First-principles data

Compound  Symmetry  Case  Theory  Remark  Result
Ni3SnN  Pm-3m  (111) in-plane biaxial strain of +3%  HISS  -  density of electronic states g(E) within roughly 0.2 eV on either side of the Fermi level 0.335 states/eV per atom; strain energy 9.121 meV/atom; average of the two in-plane principal stresses (tension taken as positive) 4.664 GPa
PdCuAl2  P4/mmm  on the lattice of PdCuZn2  rMS-RPBEl  -  density of electronic states g(E) within roughly 0.2 eV on either side of the Fermi level 0.237 states/eV per atom; average electron speed at the Fermi level 10.62 10⁵ m/s
AgYScAl  F-43m  -  OFR2  -  density of electronic states g(E) within roughly 0.2 eV on either side of the Fermi level 0.724 states/eV per atom; average electron speed at the Fermi level 3.120 10⁵ m/s
Au2ZnGe  Fm-3m  -  rev-vdW-DF2  -  density of electronic states g(E) within roughly 0.2 eV on either side of the Fermi level 0.429 states/eV per atom; average electron speed at the Fermi level 9.731 10⁵ m/s
SrNiZn2  R3m  on the lattice of SrNiCu2  DFT-PBEsol  -  density of electronic states g(E) within roughly 0.2 eV on either side of the Fermi level 0.530 states/eV per atom; average electron speed at the Fermi level 5.553 10⁵ m/s
Mn3Pt2  P4/mmm  -2% axial strain in the [100] direction  DFT-r2SCAN  not the ground state  density of electronic states g(E) within roughly 0.2 eV on either side of the Fermi level 0.372 states/eV per atom; spin polarization ratio near the Fermi energy -33.72 %; maximum atom-resolved spin moment 4.173 μB
CaYCuGa  F-43m  -  DFT-PBEsol  -  density of electronic states g(E) within roughly 0.2 eV on either side of the Fermi level 0.596 states/eV per atom; average electron speed at the Fermi level 4.673 10⁵ m/s; Hill shear modulus 31.34 GPa; Young's modulus E in the Hill approximation 80.06 GPa; elastic stiffness constant C11 85.02 GPa; elastic stiffness constant C12 47.42 GPa
Nb  Fddd  at p = 9 GPa  DFT-r2SCAN  -  density of electronic states g(E) within roughly 0.2 eV on either side of the Fermi level 1.015 states/eV per atom; average electron speed at the Fermi level 6.052 10⁵ m/s